Calculated properties

Within PW6B95-D3(BJ)//ωB97X-D3(BJ), the gas-phase formation of HfH(CH3O)3 and AlH2(CH3O) from Hf(CH3O)4 and AlH3 via ligand exchange (remark: not checked against measurements) is found to have a 298 K enthalpy of the transition structure for elementary step 2 of 2 on the singlet PES relative to infinitely separated reactants of -89.5 kJ mol⁻¹.

Within r2SCAN, the Σ77 (8-23)[11-2] symmetric tilt grain boundary in bcc W (remark: not checked against measurements) is found to have an interfacial work of separation of 5.21 J/m².

Within r2SCAN, an O atom (bonded to 2 In, 1 Ga and 1 Zn; 2.74 Å from the defect) at interstitial H (charge +1; as a hydroxyl; nearest metals Ga at 2.5 Å, In at 2.7 Å, In at 2.8 Å, Ga at 3.1 Å and In at 3.1 Å) in amorphous InGaZnO4 (a-InGaZnO4) (remark: such values missed their lab check; a learned potential made the glass) is found to have a ¹⁷O quadrupolar coupling constant C_Q of 2.03 MHz and an electric field gradient asymmetry parameter of 0.68.

Within scalar-relativistic r2SCAN, an isolated neutral O–Tc atom pair (lowest of the calculated electronic states) is found to have a ΔE from the lowest to the next-lowest electronic configuration found at R = 1.4 Å of 0.07 eV and a ΔE from the lowest to the next-lowest electronic configuration found at R = 1.5 Å of 0.01 eV.

Within harmonic transition-state theory on optB88-vdW//rev-vdW-DF2, the I-elimination step cyclo[CH(SiI)CHCHCHCH]* → cyclo[CH(Si)CHCHCHCH]* + I* on a NiSi(111) slab with Ni/Si termination (remark: the same calculation in rev-vdW-DF2 missed its lab check on barriers; the surface itself rearranges) is found to have a log10 of the forward rate constant in s⁻¹ at 200 °C of 9.9, a log10 of the forward rate constant in s⁻¹ at 300 °C of 10.4, a log10 of the forward rate constant in s⁻¹ at 400 °C of 10.7 and a lg(k_rev/s⁻¹) at 300 °C, site-normalised, unit coverages of 4.1.

Within ωB97X-D3(BJ), gaseous Au(NH3)⁻ (singlet, in loosely held pieces, anion of: amminegold) is found to have an interatomic distance d(Au-N) of 3.607 angstrom.

Within transition-state theory on PBEsol with r2SCAN+rVV10's prefactor, a lone Au adatom at a square-microfaceted A step on Al(111) (remark: the same calculation in r2SCAN+rVV10 missed its lab check on barriers) is found to have a k_terrace per path for hopping (T = 25 °C) of 2.6e+10 s⁻¹ and a k_terrace per path for hopping (T = 100 °C) of 5.8e+10 s⁻¹.

Within r2SCAN+rVV10, V_Zn at a (21-30) 180° domain wall in wurtzite ZnO (IDB* model, kink interval 2½ cells, step mechanism: kink motion, charge: -2, wall area per defect: 89 Å²) (remark: not checked against measurements) is found to have a domain-wall motion barrier without the defect, for the same wall area of 0.491 eV.

The etch step *NH2 + *NH → *N + NH3(g) (NH3 forming from NH2 and a neighbouring NH; once the site has reacted with 3 HF) on bare GaN(10-10) (0.99 nm² cell) was studied in r2SCAN+rVV10 (remark: charges from the smooth valence density), where its atoms-in-molecules charge on the reacting hydrogen atom in the transition structure equals 0.46 e.

Interstitial N next to interstitial N in 4H-SiC (space group P63mc) (4H polytype, charge 0, C1 symmetry, atom: the defect's N with the shorter distance to its nearest C, with 1 C and 2 Si as neighbours) was studied in r2SCAN, where its highest single-atom vibrational wavenumber with all other atoms frozen equals 1181 1/cm, its Einstein-oscillator wavenumber ν̃_E for one atom vibrating along its second-stiffest axis in an otherwise rigid lattice equals 805 1/cm and its single-atom vibrational frequency in the softest direction with all other atoms frozen equals 342 1/cm.

water attack on the SiN_x model cluster Si(NHSiH3)2(OH)-NHSiH3 in the aqueous phase with rupture of the Si–N bond (model with 3 extra explicit waters, reacting directly in pure water without forming an adduct) was studied in LC-ωPBE-D3(BJ)/SMD//B3LYP-D4 (remark: this method missed its lab check; ωB97M-V's Si-N barriers are far below those from measured etch rates), where its Δ‡G at 25 °C (greatest increase from the reactants or any preceding local minimum) equals 101.8 kJ mol⁻¹ and its log10 k (Eyring, per bond, k in s⁻¹, 25 °C, pure water) equals -5.0.

molybdenum disilicide (space group I4/mmm) (C11b, shear along [1-11] on (110) superimposed on a constant 4 GPa hydrostatic pressure, remaining stresses relaxed, stress and strain zeroed at the hydrostatic state) was studied in RPBE (remark: not checked against measurements), where its τ_ideal (true shear stress, first peak) equals 28.8 GPa and its shear strain (engineering) at peak stress equals 24.5 %.

The reaction [C2H2N3]H* + Ru(EtCp)2 → [C2H2N3]Ru(EtCp)* + EtCpH (Ru(EtCp)2 = bis(ethylcyclopentadienyl)ruthenium) at a full inhibitor layer of 1,2,4-triazole (bound by triazole → C2H3N3*; 3.8 per nm²) on bare Ru(0001) (1.57 nm² cell, gas at 10 Pa) was studied in transition-state theory on r2SCAN+rVV10 (remark: not checked against measurements; the product can fall back, so it assumes a further step that takes 1 s; with estimated vibrations), where its common logarithm of the net per-site reaction rate in s⁻¹ at 150 °C, competition from other reactions ignored equals -31.7, its common logarithm of the net per-site reaction rate in s⁻¹ at 250 °C, competition from other reactions ignored equals -28.0 and its common logarithm of the net per-site reaction rate in s⁻¹ at 350 °C, competition from other reactions ignored equals -23.5.

CH2CH adsorbed on Co(0001) was studied in optB88-vdW//rev-vdW-DF2 (remark: the same calculation in rev-vdW-DF2 missed its lab check), where its E_f (vs. CH4(g), H2(g)) equals 1.85 eV.

Al3V (space group I4/mmm) (0.2 at.% excess Al, D022 structure) was studied in RPBE + transition-state theory with r2SCAN vibrations (remark: the same calculation in r2SCAN missed its lab check on diffusion in compounds; a lower path may exist), where its local Arrhenius slope −k_B ∂ln D/∂(1/T) at 300 °C for net-transport, non-tracer D of Al within the basal plane equals 2.71 eV, its log10[D_Al (cm² s⁻¹)] for net mass transport, not tracer diffusion, at 100 °C, ⊥ c equals -36.8, its log10[D_Al (cm² s⁻¹)] for net mass transport, not tracer diffusion, at 300 °C, ⊥ c equals -24.0 and its log10[D_Al (cm² s⁻¹)] for net mass transport, not tracer diffusion, at 400 °C, ⊥ c equals -20.5.

Within binary-encounter-Bethe (BEB) theory on Hartree-Fock orbitals with an ωB97M-V threshold, gaseous Ga(OEt) (name: ethoxogallium) (remark: not checked against measurements) is found to have a σ_ion (total, electron impact, 70 eV) of 9.90 Å², a σ_ion (total, electron impact, 100 eV) of 9.78 Å², a σ_ion (total, electron impact, 200 eV) of 8.04 Å², a σ_ion (total, electron impact, 500 eV) of 4.97 Å² and a σ_ion (total, electron impact, 1000 eV) of 3.11 Å².